Calculated properties

According to hybrid DFT (HSE06), a P substitutional on Se in CdZn<sub>5</sub>SeTe<sub>5</sub> (P3m1) (1 in 4) has a computed widest band gap in the vicinity of the Fermi level of 1.992 eV and a computed ε(lowest unoccupied) − ε(highest occupied) of 0.000 eV.

According to BLYP, neutral Li at an interstitial site in ScIn<sub>2</sub>CrS<sub>6</sub> (R3) (40-atom cell) (remark: doubtful: the moment doesn't fit the electron count, so bands are partly filled on this k-mesh) has a computed widest band gap in the vicinity of the Fermi level of 1.209 eV and a computed ε(lowest unoccupied) − ε(highest occupied) of 0.000 eV.

According to DFT (LDA), Ge substituting for Ga (site 6 of 6) in Ga6AlP2As5 (Cm) (1 in 12) has a computed widest band gap in the vicinity of the Fermi level of 0.503 eV and a computed ε(lowest unoccupied) − ε(highest occupied) of 0.000 eV.

When Cu2ZnSiSe4 (Pmn21) is measured, the band gap is 2.2 eV (wurtz-stannite, indirect, E parallel to c, extrapolated to 0 K). At the GW (G0W0 from r2SCAN) level, wurtzstannite Cu<sub>2</sub>ZnSiSe<sub>4</sub> shows a computed widest band gap in the vicinity of the Fermi level of 1.200 eV and a computed ε(lowest unoccupied) − ε(highest occupied) of 1.200 eV.

At the revM06 level, a Mg substitutional on Na (site 2 of 2) in Na<sub>2</sub>CaSnBr<sub>6</sub> (R3) (1 in 6) (remark: doubtful) shows a computed widest band gap in the vicinity of the Fermi level of 3.181 eV.

According to hybrid DFT (HSE06), a neutral vacant F site in Sr<sub>2</sub>Cu<sub>2</sub>SSeF<sub>2</sub> (P4mm) (32-atom cell) has a computed widest band gap in the vicinity of the Fermi level of 1.048 eV, a computed ε(lowest unoccupied) − ε(highest occupied) of 0.733 eV, a net spin magnetisation per cell of 1 μB and a maximum spin magnetic moment on a single atom of 0.033 μB.

According to DFT-PBEsol, a neutral vacant Pb site in MgPb<sub>2</sub>SnS<sub>4</sub> (P-1) (32-atom cell) (remark: doubtful) has a computed widest band gap in the vicinity of the Fermi level of 0.485 eV.

At the hybrid DFT (HSE06) level, a neutral vacant Cu site in K<sub>3</sub>Cu<sub>3</sub>P<sub>2</sub> (R-3m) (32-atom cell) (remark: doubtful: a hybrid seldom loses a moment, so this one has probably kept a false state from its start) shows a computed widest band gap in the vicinity of the Fermi level of 1.395 eV, a computed ε(lowest unoccupied) − ε(highest occupied) of 0.000 eV, a net spin magnetisation per cell of 0.000 μB and a maximum spin magnetic moment on a single atom of 0.000 μB.